Calculated properties

single missing O atom in a stack of monoclinic HfO2(010) between two TiN(001) electrodes with 3.7 further O atoms per nm², interface #1, 6.7 Å from the electrode's outermost atomic layer, in the monoclinic phase of HfO2, CN = 3 (Hf), 9.4×10¹³/cm²; LAK (remark: one site in one model); charge state of the defect when the electrode sets the Fermi level: 2 e; ΔN_Bader of the electrode due to the defect (positive for electrons gained): 1.07